transition-state theory on rev-vdW-DF2 on r2SCAN+rVV10 geometries run on one N2 molecule on free-standing graphene with a divacancy whose 4 rim atoms are replaced by O (remark: not checked against measurements; rough, by a factor of ten or more; no tunnelling) finished: log10 of the rate of crossing the barrier through the sheet in s⁻¹ (per opening, from the gas at 1 bar, 25 °C) = -72.7, log10 of the rate of crossing the barrier through the sheet in s⁻¹ (per opening, from the gas at 1 bar, 400 °C) = -29.7
transition-state theory on rev-vdW-DF2 on r2SCAN+rVV10 geometries run on free-standing monolayer h-BN with one H-functionalized pore (six-atom ring vacancy, one H at each of the 6 rim sites) and a single H2S molecule on the sheet (remark: not checked against measurements; rough, by a factor of ten or more; no tunnelling) finished: log10 of the rate of crossing the barrier through the sheet in s⁻¹ (per opening, from the gas at 1 bar, 25 °C) = -29.2, log10 of the rate of crossing the barrier through the sheet in s⁻¹ (per opening, from the gas at 1 bar, 400 °C) = -10.5